First-principles data

Q: What does r2SCAN give for monoclinic MgHg$_2$TeO$_6$ (C2/m, #12)?
A: The density is 9.03 g/cm³ and the cohesive energy is 3.42 eV/atom.

Q: What does r2SCAN give for Cs4Cd3 (P63/m)?
A: The density is 2.86 g/cm³, the cohesive energy is 0.88 eV/atom and the states at Fermi level is 0.771 per eV per atom.

Q: What does r2SCAN+rVV10 give for cubic ordered AgI$_{0.75}$Br$_{0.25}$ (Pm-3m, #221)?
A: The density is 6.89 g/cm³, the energy above competing phases is 16 meV/atom and the cohesive energy is 2.61 eV/atom.

Q: What does r2SCAN+rVV10 give for trigonal LaRuBr (P-3m1, #164)?
A: The density is 6.22 g/cm³, the energy above competing phases is 81 meV/atom, the cohesive energy is 5.23 eV/atom and the states at Fermi level is 0.63 per eV per atom.

Q: What does r2SCAN+rVV10 give for tetragonal NaAlI$_4$ (I4$_1$/a, #88)?
A: The density is 3.70 g/cm³ and the cohesive energy is 2.75 eV/atom.

Task: estimate the r2SCAN+rVV10 result for SbAsO4 (P21/m).
Answer: density 4.94 g/cm³, energy above competing phases 30 meV/atom and cohesive energy 4.29 eV/atom

Q: What does r2SCAN give for monoclinic LiGeI$_3$ (Cm, #8)?
A: The density is 4.49 g/cm³, the energy above competing phases is 37 meV/atom and the cohesive energy is 2.55 eV/atom.

Task: estimate the r2SCAN+rVV10 result for rhombohedral CaAl$_4$O$_7$ (R-3, #148).
Answer: density 2.41 g/cm³, energy above competing phases 296 meV/atom and cohesive energy 6.18 eV/atom
In the lab, CaAl4O7 (monoclinic, C2/c) shows a density of 2.9 g/cm³ (theoretical density).

Task: estimate the r2SCAN+rVV10 result for Cl6 Ge1 Mg1 Rb2 (Amm2).
Answer: density 2.99 g/cm³ and cohesive energy 3.44 eV/atom

Task: estimate the r2SCAN+rVV10 result for tetragonal HgZnGeTe$_4$ (I-4, #82).
Answer: density 6.46 g/cm³ and cohesive energy 2.56 eV/atom

Q: What does r2SCAN+rVV10 give for hexagonal BaGaSi (P6$_3$/mmc, #194)?
A: The density is 4.94 g/cm³, the energy above competing phases is -12 meV/atom, the cohesive energy is 3.94 eV/atom and the states at Fermi level is 0.40 per eV per atom.

Q: What does PBEsol give for rhombohedral LuH (R-3m, #166)?
A: The density is 9.48 g/cm³ and the states at Fermi level is 0.57 per eV per atom.

Task: estimate the r2SCAN+rVV10 result for monoclinic CaNbO$_2$N (Cc, #9).
Answer: density 4.72 g/cm³ and energy above competing phases 6 meV/atom

Q: What does r2SCAN give for monoclinic Lu$_6$(BO$_3$)$_4$(CO$_3$)$_2$(C$_2$O$_4$) (C2/c, #15)?
A: The density is 5.31 g/cm³, the energy above competing phases is 51 meV/atom and the cohesive energy is 6.78 eV/atom.

Task: estimate the r2SCAN+rVV10 result for Li2Si6O13 (Ccc2).
Answer: density 2.47 g/cm³, energy above competing phases 17 meV/atom and cohesive energy 6.25 eV/atom

Q: What does r2SCAN give for LiMgPt3Zn (P4mm)?
A: The density is 13.35 g/cm³, the energy above competing phases is 40 meV/atom, the cohesive energy is 4.32 eV/atom and the states at Fermi level is 0.247 per eV per atom.